Calculated properties

Formula; Symmetry; System; Method; Remark; Result
WIrRh2; Amm2, #38; neutral iridium antisite on the tungsten site (Ir_W) (site 2 of 2), 32-atom cell, from the pure elements; DFT-r2SCAN; -; E_form 1.7 eV
ordered Sr0.75Ca0.25FeO3; Amm2, #38; -; OFR2; -; "electronic density of states near the Fermi level (within about 0.4 eV) 0.256 states/eV per atom; near-EF spin polarization -33.74 %; largest single-site spin moment (m_max) 2.718 Bohr magnetons"
Sc4AsP2S; Cmmm, #65; -; rMS-RPBEl; -; computed band-gap energy 0.0 eV
AgInTe2; Pna21; Pb substituting for In, 1 in 8; DD-RSH-CAM; -; "net spin magnetisation per cell 1 Bohr magnetons; largest single-site spin moment (m_max) 0.164 Bohr magnetons"
Ta2Nb4As3P3; Imm2, #44; neutral arsenic vacancy (V_As) (site 1 of 3), 48-atom cell, from the pure elements; DFT-HSE06; doubtful: it includes the strain energy of another functional's geometry; E_form 4.4 eV
ordered ZnGa1.5Al1.5; Immm, #71; (010)-oriented surface, 9.9 Å film; DFT-r2SCAN; doubtful; electronic density of states near the Fermi level (within about 0.2 eV) 0.353 states/eV per atom
L12 VRh3; -; -; DFT-PBEsol; -; electronic density of states near the Fermi level (within about 0.4 eV) 0.732 states/eV per atom
ordered Mg0.25Cd0.75Se0.25Te0.75; P3m1, #156; (11-20)-oriented surface, 9.0 Å film; DFT (LDA); -; computed band-gap energy 1.7 eV